| formula | space group | functional | reflectance at a wavelength of 450 nm [%] | reflectance at a wavelength of 550 nm [%] | reflectance at a wavelength of 633 nm [%] | reflectance at a wavelength of 650 nm [%] |
|---|---|---|---|---|---|---|
| orthorhombic ErPtAl intermetallic | Pnma | r2SCAN | 50 | 50 | 56 | 57 |
| orthorhombic Y3NiGa10 intermetallic | Pmmm | r2SCAN | 54 | 57 | 57 | 57 |
| MgRh4Zn2In | P4/mmm | r2SCAN | 52 | 51 | 50 | 51 |
| MnNi3 | Cmmm | r2SCAN | 56 | 55 | 58 | 59 |
| orthorhombic Ca3Pt2Bi3 intermetallic | Cmcm | r2SCAN+rVV10 | 45 | 43 | 47 | 48 |
| BaSrPtAg | Amm2 | r2SCAN | 44 | 39 | 41 | 44 |
| tetragonal HfPd5Sb (hafnium palladium antimonide) | P4/mmm | r2SCAN | 58 | 60 | 60 | 60 |
| orthorhombic ScZn3 intermetallic | Cmcm | r2SCAN | 53 | 59 | 59 | 59 |
| monoclinic Sr2AuAl intermetallic | P21/m | r2SCAN | 49 | 51 | 57 | 59 |
| tetragonal ScRuPdAl intermetallic | P4mm | r2SCAN | 41 | 47 | 55 | 56 |
| SrYAg10 | Pmmm | r2SCAN | 60 | 76 | 80 | 80 |
| tetragonal ErS2 (erbium sulfide) | P4/nmm | r2SCAN | 14 | 47 | 62 | 63 |
| tetragonal SrCuAgSi2 (strontium copper silver silicide) | I-4m2 | r2SCAN | 38 | 37 | 39 | 40 |
| fcc elemental tin | - | r2SCAN | 83 | 87 | 79 | 77 |
| orthorhombic Ca2Ni2Ge (calcium nickel germanide) | Fdd2 | r2SCAN | 43 | 51 | 53 | 54 |
| orthorhombic WNiB2 (tungsten nickel boride) | Pnma | r2SCAN | 45 | 50 | 56 | 57 |